Simulation summary

divanadium carbide (space group Pbcn), after r2SCAN structural relaxation, unit cell with a < c < b by LAK + Boltzmann transport with a constant mean free path (remark: not checked against measurements) -> transverse orbital magnetoresistance Δρ/ρ (averaged over three axes, with field times mean free path at 100 T nm) 1.9 %, transverse orbital magnetoresistance Δρ/ρ (averaged over three axes, with field times mean free path at 1000 T nm) 63 %, longitudinal orbital magnetoresistance Δρ/ρ (averaged over three axes, with field times mean free path at 100 T nm) 1.1 %, longitudinal orbital magnetoresistance Δρ/ρ (averaged over three axes, with field times mean free path at 1000 T nm) 30 %